{"compound": "NH2 + bare WC(0001) (W-terminated) system", "system": "undissociated, 1.14 molecules/nm²", "method": "rev-vdW-DF2", "remark": "at best metastable, as a reacted form is lower in r2SCAN+rVV10", "shortest bond from adsorbate N to surface W [Å]": 2.14}